Crystal & Symmetry & System & Functional & Remark & Result \\
\hline
amorphous In-Ga oxide (In:Ga = 3:1) & - & In atom (bonded to 5 O at 2.04 to 2.26 Å), defect-free, quenched sample 8 & LAK on r²SCAN geometries & such values missed their lab check, which had only other elements; a learned potential made the glass & quadrupole coupling C_Q of ¹¹⁵In 192 MHz \\
4H-silicon carbide & - & gold at an interstitial site (Au_i), 4H polytype, charge +2, spin 1/2, about Cs symmetry, nucleus: Si with 4 C at 1.84 to 1.89 Å, 1.84 Å from the atom with the most spin, mean of 2 alike & r²SCAN on HSE06 geometries & the isotropic part lacks core polarization & isotropic ²⁹Si hyperfine coupling a 21.1 MHz; axial ²⁹Si hyperfine coupling b (A∥ = a + 2b) 0.44 MHz \\
rearranged form of amorphous SiO2 with OH, then modified (OH replaced by Cl: 0.7 per nm²) & - & recoil ejection of Cl from the surface, kick along the outward normal to the Cl atom, which has 1 Cl-Si bond to the surface and lies 0.81 Å below the highest atom, 1.45 nm² cell at 0 K, one trajectory after a recoil of 6.207 eV & r²SCAN molecular dynamics & a learned potential made the glass & rise of the Cl (at 10.3 fs) 0.58 Å; rise of the Cl (at 19.3 fs) 1.01 Å; rise of the Cl (at 32.8 fs) 1.53 Å; rise of the Cl (at 49.3 fs) 2.01 Å; rise of the Cl (at 73.3 fs) 2.51 Å; rise of the Cl (at 104.8 fs) 3.02 Å \\
non-crystalline Ga-Zn oxide of metal composition Ga:Zn = 1:1 & - & O atom (of a hydroxyl; neighbours Ga at 1.88 Å (which has 4 O), Zn at 2.07 Å (5 O), Zn at 2.27 Å (5 O); H at 1.001 Å; 1.0 Å from the defect) at interstitial H (charge +1; as a hydroxyl; nearest metals Ga at 2.2 Å, Zn at 2.4 Å, Zn at 2.5 Å, Zn at 2.6 Å and Ga at 2.7 Å), 1 eV broadening, energies calibrated against the measured ZnO peak & LAK with a full core hole on r²SCAN geometries & not checked against measurements; a learned potential made the glass & peak cross-section of the O K-edge absorption (the only peak) 1.49 Mb \\
wurtzite AlN & P63mc & Si on Al's site next to a vacancy of N, charge +1, spin 1/2, about Cs symmetry, nucleus: Al with 4 N at 1.87 to 1.92 Å, 3.09 Å from the atom with the most spin, mean of 2 alike & PBEsol on HSE06 geometries & - & quadrupole coupling eQVzz/h of ²⁷Al 3.59 MHz; net spin on the atom (in its Voronoi cell) 0.007 electrons \\
bare Co(0001) & - & surface Co atom (bonded to 9 Co, and to Al of the adsorbate; 0.1 Å above the adsorbate-free surface's top heavy atom; one of 2 alike) beside intact adsorbed AlEt3, coverage 1.19 per nm² & RPBE ΔSCF on r²SCAN+rVV10 geometries & its lab check passed, but had no case like this; partly dissociated, with a bond stretched by over 18%; at best metastable, as a reacted form is lower; about the mean of a spin-split line & core-level Co 2p3/2 binding-energy shift (relative to the substrate's own line) -0.13 eV \\
the aqueous cleavage of the Y-O bond of Y(OH)F(H2O)-OY(OH)2(H2O) (a cluster model of Y2O3) by water & - & 3 further explicit waters, in pure water, hydrolysis & ωB97M-V/SMD//B3LYP-D4 & this method missed its lab check; the metal has fewer neighbors than in many solids, so may react far more easily than its film; the metal may hold too few waters; ωB97M-V's barriers on metals are below measured ones; forms with a further bridge, which can be much lower, were left out & continuum solvation part of the Gibbs energy barrier at 25 °C -22.6 kJ/mol; zero-point part of the Gibbs energy barrier at 25 °C 0.1 kJ/mol \\
silicon-I & - & cobalt at an interstitial site paired with a substitutional zinc impurity (Co_i–Zn_Si), charge -1, spin 1, about C3v symmetry, nucleus: Si with 4 Si at 2.36 to 2.39 Å and 1 Co at 2.78 Å, 2.78 Å from the atom with the most spin, mean of 3 alike & PBEsol on HSE06 geometries & - & net spin on the atom (in its Voronoi cell) 0.004 electrons \\
gas-phase oxidative addition IrCp(CO) + GeH4 → IrH(GeH3)Cp(CO) & - & - & ωB97M-V//ωB97X-D3(BJ) & this method missed its lab check on activation energies; strong spin-orbit coupling is left out & activation enthalpy at 298 K (from separated reactants, triplet path) 10.0 kJ/mol \\
Ir(100) surface carrying 6.8 adsorbed fluorine atoms per nm², with no termination before adsorption & - & reaction 1/2 F2(g) → F(surface), 1.18 nm² supercell & r²SCAN+rVV10 & this method missed its lab check & mean reaction energy (from zero up to this coverage) -2.99 eV; mean reaction energy (from 3.4 per nm² up to this coverage) -2.91 eV \\
ZnTe & F-43m & Ir on Zn's site & hybrid DFT (HSE06) & - & distance from the Ir atom to its nearest neighbour, Te (charge +1) 2.55 Å; displacement of the Ir atom from the lattice site (charge +1) 0.28 Å; distance from the Ir atom to its nearest neighbour, Te (charge 0) 2.61 Å; displacement of the Ir atom from the lattice site (charge 0) 0.04 Å; distance from the Ir atom to its nearest neighbour, Te (charge -1) 2.56 Å; displacement of the Ir atom from the lattice site (charge -1) 0.26 Å \\
platinum cobaltate delafossite & - & - & r²SCAN + Boltzmann transport & this method missed its lab check & electron mean free path at 295 K, as ρλ over the phonon-limited resistivity (along a) 62.8 nm; electron mean free path at 295 K, as ρλ over the phonon-limited resistivity (along c) 65.5 nm; current-weighted electron mean free path at 295 K (along a) 63.8 nm; current-weighted electron mean free path at 295 K (along c) 63.2 nm \\
thermal atomic layer deposition of Mo5Si3 from MoF6 followed by SiH3Cl on the Si-terminated Mo5Si3(110) surface & - & doses: 10 Pa for 2 s then 100 Pa for 10 s, with 5 s purges & a mean-field microkinetic model on r²SCAN+rVV10//rev-vdW-DF2 (worse than guessing on published processes) & this model missed its lab check; some by-products' volatility is assumed; saturation is unsure, as dense layers rebuild the surface; no growth of Mo5Si3; that may be false, as this functional puts deposition too far uphill; not yet steady & net Mo growth per cycle (200 °C) 0.00 atoms/nm²; net Si growth per cycle (200 °C) -0.010 atoms/nm² \\
amorphous indium gallium zinc oxide with an atomic ratio of In:Ga:Zn = 1:1:4 & - & In atom (bonded to 6 O; 3.59 Å from the defect) at an O vacancy with one H 3.4 Å away (charge -1; as H on metal; the missing O was bonded to 1 Ga and 2 Zn; the metals nearest to the vacant site are Zn at 1.6 Å, Zn at 1.7 Å, Zn at 2.1 Å, Zn at 2.2 Å and Zn at 3.3 Å) & LAK on r²SCAN geometries & such values missed their lab check, which had only other elements; a learned potential made the glass; it may ionize in a larger cell; metals trap two of the electrons, and in HSE06 such forms are almost never as stable as charge +1; includes a lasting rearrangement of the glass & quadrupole coupling C_Q of ¹¹⁵In 207 MHz \\
Cu2Al3 & P-3m1, no. 164 & freestanding 0.2 nm (11-20) film, 1 monolayer, 300 K, transport along [1-100] & PBEsol on rescaled r²SCAN geometries & not checked against measurements & ballistic conductance per width 2.63 G₀/nm; ballistic conductance per cross-sectional area 0.997 ×10¹⁵ S/m²; ratio to the bulk's ballistic conductance per area 1.69; ratio to the bulk's conductivity (at the same constant relaxation time) 1.26 \\
(-111) facet of monoclinic HfO2 hydroxylated to 2.3 terminal and 2.3 bridging OH sites per nm² & - & band of the C-C stretch of CH bonded to two C and Hf (mixed with the bend of CH bonded to two C and Hf; the higher in wavenumber of 2 such; 4 modes per cell) at the reacting site after the step O-H* + HfCp2Cl2 → O-Hf(C5H5)2Cl* + HCl, 1.3 nm² surface cell & rev-vdW-DF2 & such values missed their lab check in r2SCAN+rVV10; the product may have lower forms & harmonic wavenumber (intensity-weighted mean) 1363 cm-1 \\